{"formula": "TiSSe", "sg": "Pnma", "xc": "PBEsol", "formation energy [eV/atom]": -1.15}